Simulation summary

Within SCAN, tin silicide (SnSi₇) (R3, No. 146) is found to have a calculated E_gap of 0.0 eV. Within HISS, intermetallic Hf₂Mn₃Ga (R-3m, No. 166) is found to have a calculated E_gap of 0.0 eV.